zincblende SiGe (space group No. 216), iron interstitial, ordered compound, not a random alloy, M_tot(q = +1) = 3 μB, M_tot(q = 0) = 2 μB
functional: HSE06
remark: such values missed their lab check
relaxation energy (charge +1, from the geometry of charge 0): 0.12 eV
Huang Rhys factor (charge +1, from the geometry of charge 0): 6.1
effective phonon energy (charge +1, along the +1/0 configuration coordinate): 20 meV
relaxation energy (charge 0, from the geometry of charge +1): 0.12 eV
Huang Rhys factor (charge 0, from the geometry of charge +1): 5.8
effective phonon energy (charge 0, along the +1/0 configuration coordinate): 21 meV

vacancy-compensated Mg-doped Pca2₁ Hf0.5Zr0.5O2, Mg on 3.12% of cation sites and vacancies on 1.56% of O sites, (111)-oriented film at -1% epitaxial strain, biaxial, one Zr16Hf15MgO63 special quasirandom structure, uniform switching through the t-phase
functional: r²SCAN+rVV10
remark: this method missed its lab check; real films switch at far lower fields
intrinsic coercive field from the path's steepest slope (forward): 11.4 MV/cm
intrinsic coercive field from the path's steepest slope (backward): 10.5 MV/cm

bimolecular surface reaction of MoOCl4 and Si(CH3)3 adsorbates to MoOCl3 and SiCl(CH3)3 adsorbates on the (110) face of molybdenum
functional: harmonic transition-state theory on optB88-vdW//rev-vdW-DF2
remark: the same calculation in rev-vdW-DF2 missed its lab check on barriers; the barrier may be far too high, as the path may not begin at the reactant's lowest pose; only an estimate, as no saddle converged
log10 of the forward rate constant in s⁻¹ (200 °C, per site at unit coverages): -8.5
log10 of the forward rate constant in s⁻¹ (300 °C, per site at unit coverages): -4.6
log10 of the forward rate constant in s⁻¹ (400 °C, per site at unit coverages): -1.8
log10 of the backward rate constant in s⁻¹ (300 °C, per site at unit coverages): -2.1

bare CoSi2(111), ending in a Si-Co-Si trilayer, surface Si atom (bonded to 3 Co and 3 Si, and to F of the adsorbate; 0.1 Å below the adsorbate-free surface's top heavy atom; one of 2 alike) beside reacted XeF2 (split into Xe (with no bond to the surface) and 2 × F (on Si)), coverage 0.91 per nm²
functional: r²SCAN ΔSCF on r²SCAN+rVV10 geometries
remark: its lab check passed, but had no case like this; other products may be lower
core-level Si 2p3/2 binding energy (from the Fermi level, calibrated to one measured line): 99.78 eV
core-level Si 2p3/2 binding-energy shift (relative to the substrate's own line): 0.39 eV
initial-state part of the Si 2p3/2 shift (relative to the substrate's own line): 0.25 eV
final-state (screening) part of the Si 2p3/2 shift (relative to the substrate's own line): 0.14 eV

gas-phase dissociative ionization e⁻ + GaMe2(GeH3) → GaMe(GeH3) + CH3⁺ + 2 e⁻
functional: CCSD(T)//ωB97X-D3(BJ)
remark: not checked against measurements
thermochemical threshold energy at 0 K: 12.98 eV

amorphous In-Ga oxide (In:Ga = 2:1), O atom (bonded to 2 In and 1 Ga; 2.65 Å from the defect) at an O vacancy holding one H (charge +1; as H on metal; the missing O was bonded to 3 In and 1 Ga; nearest metals In at 2.1 Å, Ga at 2.1 Å, In at 2.4 Å, In at 2.6 Å and In at 3.3 Å)
functional: r2SCAN
remark: not checked against measurements; a learned potential made the glass; without the cell's charged background, about 0.2 eV higher per unit of positive charge; with the core hole its sign may differ
initial-state O 1s binding-energy shift (relative to its element's mean in the defect-free film): -0.38 eV
initial-state O 1s binding-energy shift (relative to the same atom without the defect): -0.01 eV

wurtzite GaN with Zn on 8.33% of the cation sites and Ta on 4.17% of the cation sites, stress-free, one quasi-random Ga42Zn4Ta2N48 cell
functional: r²SCAN+rVV10
mean Born effective charge of Ga (perpendicular to c): 2.67 e
mean Born effective charge of Ga (along c): 2.80 e
mean Born effective charge of Zn (perpendicular to c): 1.90 e
mean Born effective charge of Zn (along c): 1.99 e
mean Born effective charge of Ta (perpendicular to c): 3.61 e
mean Born effective charge of Ta (along c): 4.16 e

bare Ru(0001) surface, reaction Hf(NMe2)4 → C8H23HfN4* + H* (by C-H scission; Hf(NMe2)4 = tetrakis(dimethylamido)hafnium) at a full inhibitor layer of bis(dimethylamino)dimethylsilane (bound by SiMe2(NMe2)2 → SiC6H17N2* + ½ H2; 1.9 per nm²), less one molecule per cell,, surface cell area 1.57 nm²
functional: r²SCAN+rVV10
remark: an unconfirmed saddle
Bader charge of the reacting Ru atom at the transition state: 0.06 e
Bader charge of the reacting C atom at the transition state: 0.20 e
Bader charge of the reacting H atom at the transition state: -0.03 e

monoclinic hafnium oxide (space group No. 14), iridium substituting for hafnium, ground-state configuration in each charge state
functional: HSE06
remark: the spin is unsure; not checked against measurements
change in formation energy at a hydrostatic volume change of -1.5% (charge +1, Fermi level at the valence band top): -109 meV
change in formation energy at a hydrostatic volume change of +1.5% (charge +1, Fermi level at the valence band top): 99 meV
change in formation energy at -2% biaxial strain in the (001) plane (charge +1, Fermi level at the valence band top): -264 meV
change in formation energy at +2% biaxial strain in the (001) plane (charge +1, Fermi level at the valence band top): 147 meV
change in formation energy at -1% strain under uniaxial stress along [100] (charge +1, Fermi level at the valence band top): -44 meV
change in formation energy at +1% strain under uniaxial stress along [100] (charge +1, Fermi level at the valence band top): 43 meV

the gas-phase ion-pair formation e⁻ + MoCl5 → MoCl4⁺ + Cl⁻ + e⁻
functional: PBE0-D3(BJ)//ωB97X-D3(BJ)
remark: not checked against measurements
thermochemical threshold energy at 0 K: 7.14 eV

monoclinic (P21/c) ZrO2 with Ce on 6.25% of the cation sites, clamped to the polar phase's (111) plane at -3% biaxial strain, in its own lowest orientation, one quasi-random Zr30Ce2O64 cell
functional: HSE06 on r²SCAN+rVV10 geometries
remark: not checked against measurements
highest filled level relative to the polar Pca21 film's (aligned at the anions): -0.09 eV
lowest empty level relative to the polar Pca21 film's (aligned at the anions): -0.08 eV

Ga2O3 in the amorphous phase, O atom (bonded to 3 Ga; 3.29 Å from the defect) at interstitial H (charge -1; as a hydroxyl; nearest metals Ga at 2.6 Å, Ga at 2.6 Å, Ga at 2.8 Å, Ga at 2.9 Å and Ga at 3.1 Å)
functional: LAK on r²SCAN geometries
remark: such values missed their lab check; a learned potential made the glass; metals trap two of the electrons, and in HSE06 such forms are almost never as stable as charge +1; includes a lasting rearrangement of the glass
quadrupole coupling C_Q of ¹⁷O: 6.21 MHz

gaseous SnH3(NH2), name: amidotrihydridotin
functional: binary-encounter-Bethe (BEB) theory on Hartree-Fock orbitals with an ωB97M-V threshold
remark: not checked against measurements
total electron-impact ionization cross section at 70 eV: 7.72 Å²
total electron-impact ionization cross section at 100 eV: 7.29 Å²
total electron-impact ionization cross section at 200 eV: 5.53 Å²
total electron-impact ionization cross section at 500 eV: 3.13 Å²
total electron-impact ionization cross section at 1000 eV: 1.87 Å²

4H-silicon carbide (space group No. 186), chlorine substituting for carbon next to a silicon vacancy, 4H polytype, charge +2, spin 3/2, on the hexagonal site of Si and the quasi-cubic site of C, about Cs symmetry, nucleus: Si with 4 C at 1.85 to 1.90 Å, 1.85 Å from the atom with the most spin, mean of 2 alike
functional: r²SCAN on HSE06 geometries
remark: a state with opposed spins is lower; the ground state is unsure; the isotropic part lacks core polarization
isotropic ²⁹Si hyperfine coupling a: 11.2 MHz
axial ²⁹Si hyperfine coupling b (A∥ = a + 2b): -0.07 MHz

germanium (Ge), vacancy, μ_tot(q = -3) = 1 μB, μ_tot(q = -4) = 0 μB
functional: r2SCAN
remark: one charge would lose its carrier to a band; depends on the cell's size
mass-weighted displacement ΔQ between the charge states (-3/-4): 1.66 amu^½ Å
largest displacement of an atom between the charge states (-3/-4): 0.07 Å

wurtzite ZnO (space group P63mc), Mn on Zn's site, charge +2, spin 3/2, about Cs symmetry, nucleus: O with 1 Mn at 1.82 Å and 3 Zn at 2.04 to 2.12 Å, 1.82 Å from the atom with the most spin, mean of 2 alike
functional: PBEsol on HSE06 geometries
isotropic ¹⁷O hyperfine coupling a: -12.0 MHz
axial ¹⁷O hyperfine coupling b (A∥ = a + 2b): -3.94 MHz
quadrupole coupling eQVzz/h of ¹⁷O: -1.59 MHz
net spin on the atom (in its Voronoi cell): 0.094 electrons